Calculated properties

Si(110), with one H on each top Si atom, etch step I2(g) → I (on a further Si) + I (on a further Si), with the surface's Si-Si parted, and Si-H formed (the first reaction of I2 near the Si-Si back bond of (*Si)(*SiH)2SiI), 1.25 nm² cell by transition-state theory on rev-vdW-DF2//r²SCAN+rVV10 (remark: r2SCAN+rVV10 missed its lab check on barriers; a lower path may exist; another bond may react more easily) => log base 10 of the number of barrier crossings per second per open site from the gas at 25 °C and 1 Torr -13.1, log base 10 of the number of barrier crossings per second per open site from the gas at 250 °C and 1 Torr -6.9, log base 10 of the number of barrier crossings per second per open site from the gas at 600 °C and 1 Torr -3.4, base-10 logarithm of the first-order rate constant in s⁻¹ for reaction of the adsorbed reactant at 25 °C -10.1, base-10 logarithm of the first-order rate constant in s⁻¹ for reaction of the adsorbed reactant at 250 °C -0.6, base-10 logarithm of the first-order rate constant in s⁻¹ for reaction of the adsorbed reactant at 600 °C 4.5
Ge(111):H with one H bonded to each outermost Ge, reaction Ge-H* + ZnEt2 → Ge-ZnEt* + C2H6 (ligand exchange on a hydrogen-ended surface), periodic surface cell, 1.25 nm² by transition-state theory on ωB97M-V//r²SCAN+rVV10 with a CCSD(T) cluster correction (remark: not checked against measurements) => decadic logarithm of the rate per available site in 1/s, from the gas phase over the barrier, at 1 Torr and 100 °C -10.8, decadic logarithm of the rate per available site in 1/s, from the gas phase over the barrier, at 1 Torr and 200 °C -8.3, decadic logarithm of the rate per available site in 1/s, from the gas phase over the barrier, at 1 Torr and 300 °C -6.6, decadic logarithm of the rate per available site in 1/s, from the gas phase over the barrier, at 1 Torr and 400 °C -5.4, log₁₀ of the first-order rate constant for reaction from the adsorbed state, in s⁻¹, at 100 °C -4.7, log₁₀ of the first-order rate constant for reaction from the adsorbed state, in s⁻¹, at 200 °C -1.0
bare TiC(100), etch step CCl4(g) → CCl3 (on 2 Ti) + Cl (on 1 Ti), where the CCl3 is held only through its Cl, with no bond from its C to the surface (CCl4 breaking its C-Cl bond), 1.21 nm² cell by transition-state theory on RPBE//r²SCAN+rVV10 (remark: not checked against measurements) => log10 of the rate in s⁻¹ at which a free site reacts over the barrier with the gas at 1 Torr, 250 °C -5.1, log10 of the rate in s⁻¹ at which a free site reacts over the barrier with the gas at 1 Torr, 600 °C -1.9
β-Si<sub>3</sub>N<sub>4</sub>(0001) with F and NH coverages of 6.0 and 6.0 nm⁻², respectively, ligand transfer F* + SiHCl(CH3)2 → Cl* + SiHF(CH3)2, which hands Cl to a top Si atom (originally bonded to 3 N and 1 F), 1.50 nm^2 surface supercell by transition-state theory on r²SCAN+rVV10 (remark: this method missed its lab check on barriers) => log10 of the rate in s⁻¹ at which a free site reacts over the barrier with the gas at 1 Torr, 150 °C -21.7, log10 of the rate in s⁻¹ at which a free site reacts over the barrier with the gas at 1 Torr, 250 °C -17.6, log10 of the rate in s⁻¹ at which a free site reacts over the barrier with the gas at 1 Torr, 350 °C -14.7, log10 of the first-order rate constant in s⁻¹ for reaction of the adsorbed reactant at 150 °C -15.1, log10 of the first-order rate constant in s⁻¹ for reaction of the adsorbed reactant at 250 °C -9.9, log10 of the first-order rate constant in s⁻¹ for reaction of the adsorbed reactant at 350 °C -6.4
SiO<sub>2</sub>(101) (α-cristobalite) with 4.9 F nm⁻², etch step (*O)SiF3 + Cl(g) → *O• + SiClF3(g) (Cl• breaking the last Si-O back bond, from the Si side; once the site has reacted with 2 HF), 1.63 nm^2 surface supercell by transition-state theory on rev-vdW-DF2//r²SCAN+rVV10 (remark: r2SCAN+rVV10 missed its lab check on barriers; semilocal DFT tends to lower or remove radicals' barriers; the products lie above the transition state; without the halogen atom's spin-orbit coupling) => log10 of the rate in s⁻¹ at which a free site reacts over the barrier with the gas at 1 Torr, 25 °C -11.3, log10 of the rate in s⁻¹ at which a free site reacts over the barrier with the gas at 1 Torr, 250 °C -4.7, log10 of the rate in s⁻¹ at which a free site reacts over the barrier with the gas at 1 Torr, 600 °C -1.1
clean (111)B surface of GaAs with 2×2 reconstruction, reaction HCl(g) → Cl* + H* (dissociative adsorption) at two atoms of one trimer (bare As and bare As), periodic surface cell, 1.66 nm² by transition-state theory on RPBE//r²SCAN+rVV10 (remark: r2SCAN+rVV10 missed its lab check on barriers; a lower path may exist) => decadic logarithm of the rate per available site in 1/s, from the gas phase over the barrier, at 1 Torr and 400 °C -6.2, decadic logarithm of the rate per available site in 1/s, from the gas phase over the barrier, at 1 Torr and 550 °C -4.5, decadic logarithm of the rate per available site in 1/s, from the gas phase over the barrier, at 1 Torr and 700 °C -3.2
bare In0.5Ga0.5As(110), etch step CH3Cl(g) → CH3 (on 1 As) + Cl (on 1 In) (CH3Cl breaking its C-Cl bond), 1.46 nm² cell by transition-state theory on r²SCAN+rVV10 (remark: not checked against measurements; the alloy is an ordered stand-in) => log base 10 of the number of barrier crossings per second per open site from the gas at 25 °C and 1 Torr 0.8, log base 10 of the number of barrier crossings per second per open site from the gas at 250 °C and 1 Torr 1.4, log base 10 of the number of barrier crossings per second per open site from the gas at 600 °C and 1 Torr 1.9, base-10 logarithm of the first-order rate constant in s⁻¹ for reaction of the adsorbed reactant at 25 °C 1.9, base-10 logarithm of the first-order rate constant in s⁻¹ for reaction of the adsorbed reactant at 250 °C 6.2, base-10 logarithm of the first-order rate constant in s⁻¹ for reaction of the adsorbed reactant at 600 °C 8.5
m-HfO<sub>2</sub>(-111) surface with mixed hydroxylation, 2.3 bridging and 2.3 terminal OH per nm², reaction O-Ta(NMe2)4* + H2O → O-Ta(NMe2)3(OH)* + HNMe2 (co-reactant's ligand exchange; following O-H* + Ta(NMe2)5 → O-Ta(NMe2)4* + HNMe2; the grafted Ta is bonded to one O and one OH of the surface), periodic surface cell, 1.31 nm² by transition-state theory on rev-vdW-DF2//r²SCAN+rVV10 (remark: r2SCAN+rVV10 missed its lab check on barriers; a barrierless path may exist; the barrier may be largely the molecule's release from another site) => decadic logarithm of the rate per available site in 1/s, from the gas phase over the barrier, at 1 Torr and 200 °C -2.1, decadic logarithm of the rate per available site in 1/s, from the gas phase over the barrier, at 1 Torr and 300 °C -1.4, decadic logarithm of the rate per available site in 1/s, from the gas phase over the barrier, at 1 Torr and 400 °C -0.8, log₁₀ of the first-order rate constant for reaction from the adsorbed state, in s⁻¹, at 100 °C -3.2, log₁₀ of the first-order rate constant for reaction from the adsorbed state, in s⁻¹, at 200 °C 0.3, log₁₀ of the first-order rate constant for reaction from the adsorbed state, in s⁻¹, at 300 °C 2.6
(-111)-oriented HfF<sub>4</sub> surface, ligand transfer F* + SiCl2(CH3)2 → Cl* + SiFCl(CH3)2, which hands Cl to a top Hf atom (originally bonded to 6 F), 1.78 nm^2 surface supercell by transition-state theory on r²SCAN+rVV10 (remark: this method missed its lab check on barriers) => log10 of the rate in s⁻¹ at which a free site reacts over the barrier with the gas at 1 Torr, 150 °C 0.2, log10 of the rate in s⁻¹ at which a free site reacts over the barrier with the gas at 1 Torr, 250 °C 0.1, log10 of the rate in s⁻¹ at which a free site reacts over the barrier with the gas at 1 Torr, 350 °C 0.0, log10 of the first-order rate constant in s⁻¹ for reaction of the adsorbed reactant at 150 °C 6.0, log10 of the first-order rate constant in s⁻¹ for reaction of the adsorbed reactant at 250 °C 7.1, log10 of the first-order rate constant in s⁻¹ for reaction of the adsorbed reactant at 350 °C 7.9
clean (110) face of SnO<sub>2</sub> in the tetragonal rutile structure, etch step CCl4(g) → CCl3 (near the surface, with no covalent bond to it) + Cl (on 1 Sn), where the CCl3 is held as a cation (CCl4 breaking its C-Cl bond), supercell cross-section 1.29 nm² by transition-state theory on HSE06-D3(BJ)//r²SCAN+rVV10 (remark: not checked against measurements; sensitive to the slab's thickness) => log base 10 of the number of barrier crossings per second per open site from the gas at 250 °C and 1 Torr 4.3, log base 10 of the number of barrier crossings per second per open site from the gas at 600 °C and 1 Torr 3.3, base-10 logarithm of the first-order rate constant in s⁻¹ for reaction of the adsorbed reactant at 25 °C 2.9, base-10 logarithm of the first-order rate constant in s⁻¹ for reaction of the adsorbed reactant at 250 °C 7.1, base-10 logarithm of the first-order rate constant in s⁻¹ for reaction of the adsorbed reactant at 600 °C 9.3
Si<sub>0.5</sub>Ge<sub>0.5</sub>(100)-(2×1) with its dimer atoms each bearing one Cl, etch step H(g) → H (on its neighbour Si), with the surface's Si-Si parted (the first reaction of H• near the Si-Si back bond of (*Ge)(*GeCl)(*Si)SiCl), 1.22 nm^2 surface supercell by transition-state theory on HSE06-D3(BJ)//r²SCAN+rVV10 with a ωB97M-V cluster correction (remark: r2SCAN+rVV10 missed its lab check on barriers; a lower path may exist; another bond may react more easily; one random arrangement of the alloy; semilocal DFT tends to lower or remove radicals' barriers; the saddle may be that of another motion) => log10 of the rate in s⁻¹ at which a free site reacts over the barrier with the gas at 1 Torr, 25 °C 3.8, log10 of the rate in s⁻¹ at which a free site reacts over the barrier with the gas at 1 Torr, 250 °C 4.4, log10 of the rate in s⁻¹ at which a free site reacts over the barrier with the gas at 1 Torr, 600 °C 4.8
H-terminated 2×1 surface of 3C-SiC(001), reaction NH3(g) + H* → NH2* + H2(g) (exchange with a surface group; the two bonds swap partners) at a surface Si atom, periodic surface cell, 1.52 nm² by transition-state theory on rev-vdW-DF2//r²SCAN+rVV10 (remark: not checked against measurements) => decadic logarithm of the rate per available site in 1/s, from the gas phase over the barrier, at 1 Torr and 1100 °C -3.0, decadic logarithm of the rate per available site in 1/s, from the gas phase over the barrier, at 1 Torr and 1350 °C -2.1, decadic logarithm of the rate per available site in 1/s, from the gas phase over the barrier, at 1 Torr and 1600 °C -1.5
bare anatase TiO2(101), etch step CF3I(g) → CF3 (on 1 O and 1 Ti) + I (on 1 Ti) (CF3I breaking its C-I bond), 1.16 nm² cell by transition-state theory on r²SCAN+rVV10 (remark: not checked against measurements) => log base 10 of the number of barrier crossings per second per open site from the gas at 25 °C and 1 Torr -26.1, log base 10 of the number of barrier crossings per second per open site from the gas at 250 °C and 1 Torr -14.2, log base 10 of the number of barrier crossings per second per open site from the gas at 600 °C and 1 Torr -7.7, base-10 logarithm of the first-order rate constant in s⁻¹ for reaction of the adsorbed reactant at 25 °C -22.9, base-10 logarithm of the first-order rate constant in s⁻¹ for reaction of the adsorbed reactant at 250 °C -7.4, base-10 logarithm of the first-order rate constant in s⁻¹ for reaction of the adsorbed reactant at 600 °C 0.8
bare (010) surface of β-Ga<sub>2</sub>O<sub>3</sub>, etch step CF3I(g) → CF3 (on 1 O) + I (on 2 Ga), with the surface's Ga-O formed, and Ga-O and Ga-O parted (CF3I breaking its C-I bond), supercell cross-section 1.37 nm² by transition-state theory on HSE06-D3(BJ)//r²SCAN+rVV10 (remark: not checked against measurements; its electronic state is in doubt; the surface is metastable, as it has a lower form) => log base 10 of the number of barrier crossings per second per open site from the gas at 250 °C and 1 Torr -7.7, log base 10 of the number of barrier crossings per second per open site from the gas at 600 °C and 1 Torr -3.9, base-10 logarithm of the first-order rate constant in s⁻¹ for reaction of the adsorbed reactant at 25 °C -18.1, base-10 logarithm of the first-order rate constant in s⁻¹ for reaction of the adsorbed reactant at 250 °C -4.9, base-10 logarithm of the first-order rate constant in s⁻¹ for reaction of the adsorbed reactant at 600 °C 2.1
bare InAs(110), etch step CH2F2(g) → CH2F (on 1 As) + F (on 1 In) (CH2F2 breaking its C-F bond), 1.57 nm² cell by transition-state theory on rev-vdW-DF2//r²SCAN+rVV10 (remark: not checked against measurements) => log base 10 of the number of barrier crossings per second per open site from the gas at 25 °C and 1 Torr -8.5, log base 10 of the number of barrier crossings per second per open site from the gas at 250 °C and 1 Torr -4.1, log base 10 of the number of barrier crossings per second per open site from the gas at 600 °C and 1 Torr -1.5, base-10 logarithm of the first-order rate constant in s⁻¹ for reaction of the adsorbed reactant at 25 °C -2.1, base-10 logarithm of the first-order rate constant in s⁻¹ for reaction of the adsorbed reactant at 250 °C 3.9, base-10 logarithm of the first-order rate constant in s⁻¹ for reaction of the adsorbed reactant at 600 °C 7.1